compound & space group & method & remark & result \\
\hline
MgScGaSe4 & P222 & DFT (r2SCAN) & - & hole effective mass (harmonic mean over directions) 1.373 m_e; G$_{H}$ 12.35 GPa; E$_{Hill}$ 33.33 GPa; formation energy referenced to the P-42m phases of MgSc$_{2}$Se$_{4}$ and MgGa$_{2}$Se$_{4}$ 17.71 meV atom⁻¹; ν$_{VRH}$ 0.349; aggregate compressional wave velocity V$_{P}$ 3.684 km s⁻¹ \\
Pb2CdI6 & P-31m & TASK & - & hole effective mass (harmonic mean over directions) 0.875 m_e \\
Sr2CdSb2 & Cmc21 & DFT (PBEsol) & - & hole effective mass (harmonic mean over directions) 0.220 m_e \\
orthorhombic Ca$_{4}$MgTe$_{4}$S & Immm, orthorhombic & DFT (PBEsol) & - & hole effective mass (harmonic mean over directions) 0.573 m_e; G$_{H}$ 27.48 GPa; E$_{Hill}$ 68.38 GPa; ω$_{max}$(Γ) of the simulation cell 265.8 cm^-1; ν$_{VRH}$ 0.244; aggregate compressional wave velocity V$_{P}$ 4.381 km s⁻¹ \\
triclinic CaMgP$_{2}$Te$_{5}$Se & P1, triclinic & rev-vdW-DF2 & - & hole effective mass (harmonic mean over directions) 0.533 m_e; formation energy referenced to the R3 phases of CaMgP$_{2}$Se$_{6}$ and CaMgP$_{2}$Te$_{6}$ 5.635 meV atom⁻¹ \\
rhombohedral ordered Mg$_{0.5}$Cd$_{0.5}$SnO$_{3}$ & R3, rhombohedral & hybrid DFT (HSE06) & - & hole effective mass (harmonic mean over directions) 2.254 m_e; formation energy referenced to the R-3 phases of CdSnO$_{3}$ and MgSnO$_{3}$ 10.20 meV atom⁻¹ \\
monoclinic aluminum orthoniobate & P2/c, monoclinic & HSE03 & doubtful & hole effective mass (harmonic mean over directions) 1.243 m_e \\
tetragonal KCuSiC & P4mm, tetragonal & DFT (r2SCAN) & - & hole effective mass (harmonic mean over directions) 0.799 m_e; formation energy referenced to the P4/mmm phases of KCuC$_{2}$ and KCuSi$_{2}$ 227.6 meV atom⁻¹ \\
TeSe2 & C2 & r2SCAN+D3(BJ) & doubtful & hole effective mass (harmonic mean over directions) 0.313 m_e \\
monoclinic In$_{2}$Ga$_{4}$Te$_{5}$Se & Cm, monoclinic & rev-vdW-DF2 & - & hole effective mass (harmonic mean over directions) 0.215 m_e \\
monoclinic Ba$_{2}$Bi$_{3}$SbO$_{8}$ & Cm, monoclinic & r2SCAN+D3(BJ) & - & hole effective mass (harmonic mean over directions) 1.276 m_e; formation energy referenced to the C2/m phases of BaBi$_{2}$O$_{4}$ and BaSb$_{2}$O$_{4}$ 1.745 meV atom⁻¹ \\
K2LaO6At & Fm-3m & DFT (r2SCAN) & doubtful & hole effective mass (harmonic mean over directions) 2.242 m_e \\